Computed values

r2SCAN shifted to the HSE06 gap gives In3Ta3O12B2 in P-62m, no. 189 a refractive index in the long-wavelength limit of 2.27, a high-frequency dielectric constant of 5.17, a n(589 nm) of 2.38, a long-wavelength birefringence of 0.031, an optical birefringence at 589 nm of 0.043 and an energy at which direct absorption first reaches 1 per micrometre of 2.98 eV.

r2SCAN+rVV10 gives ScLa3Sr3Te8 in R-3m, no. 166 a magnitude of e²qQ/h at the La site of 8.76 MHz, a highest zero-field quadrupole resonance frequency of the La nuclei of 1.86 MHz, an electric field gradient V_zz at Sc of -0.44 ×10²¹ V/m², a scandium electric field gradient (EFG) asymmetry parameter of 0.00, a magnitude of e²qQ/h at the Sc site of 2.32 MHz and a highest zero-field quadrupole resonance frequency of the Sc nuclei of 0.496 MHz.